formula  system  method  remark  initial-state In 1s binding-energy shift (relative to its element's mean in the defect-free film) [eV]  initial-state In 1s binding-energy shift (relative to the same atom without the defect) [eV]
indium gallium oxide (amorphous, 1 In per 2 Ga)  In atom (bonded to 5 O; 3.58 Å from the defect) at an O vacancy (charge 0; the missing O was bonded to 2 Ga; nearest metals Ga at 1.6 Å, Ga at 1.7 Å, Ga at 2.6 Å, In at 3.3 Å and In at 3.5 Å)  r2SCAN  not checked against measurements; a learned potential made the glass; with the core hole its sign may differ  0.61  -0.03
a-InGaZnO (In:Ga:Zn = 2:1:2)  In atom (bonded to 5 O; 3.86 Å from the defect) at interstitial H (charge -1; as a hydroxyl; nearest metals Ga at 2.3 Å, Ga at 2.5 Å, Ga at 2.6 Å, Zn at 2.6 Å and In at 2.6 Å)  r2SCAN  not checked against measurements; a learned potential made the glass; metals trap two of the electrons, and in HSE06 such forms are almost never as stable as charge +1; includes a lasting rearrangement of the glass; without the cell's charged background, about 0.2 eV higher per unit of positive charge; with the core hole its sign may differ  0.23  -0.01
a-InGaZnO (In:Ga:Zn = 3:1:2)  In atom (bonded to 6 O; 3.76 Å from the defect) at interstitial H (charge -1; as H on metal; nearest metals Zn at 1.6 Å, Zn at 1.8 Å, Zn at 3.0 Å, Zn at 3.6 Å and Ga at 3.7 Å)  r2SCAN  not checked against measurements; a learned potential made the glass; usually not the lowest form at this charge; includes a lasting rearrangement of the glass; without the cell's charged background, about 0.2 eV higher per unit of positive charge; with the core hole its sign may differ  -0.24  -0.31
a-InGaZnO (In:Ga:Zn = 1:1:2)  In atom (with a share of the trapped electrons; neighbours O at 2.15, 2.24, 2.25 and 2.37 Å; nearest metal Ga at 2.76 Å; 2.87 Å from the defect) at interstitial H (charge -1; as a hydroxyl; nearest metals Zn at 2.4 Å, In at 2.6 Å, In at 2.7 Å, Ga at 2.9 Å and Zn at 2.9 Å)  r2SCAN  not checked against measurements; a learned potential made the glass; it may ionize in a larger cell; metals trap two of the electrons, and in HSE06 such forms are almost never as stable as charge +1; includes a lasting rearrangement of the glass; without the cell's charged background, about 0.2 eV higher per unit of positive charge; with the core hole its sign may differ  0.26  0.21